Compound	Symmetry	Method	Remark	Result
LaNiAl3	I-4m2, No. 119	r2SCAN meta-GGA	without LO-TO splitting	highest phonon wavenumber at q = 0 (without LO–TO splitting) 400 cm⁻¹
CsRbIn2O4	I-4, No. 82	DFT (PBEsol)	-	static dielectric constant κ 11.2